First-principles data

BaO4SrTl4 [P2/m]
functional: r²SCAN+rVV10
average distance from the O site to its 6 nearest neighbors: 2.596 Å

Li2O3U [C2/m]
functional: PBEsol
average distance from the O site to its 6 nearest neighbors: 2.256 Å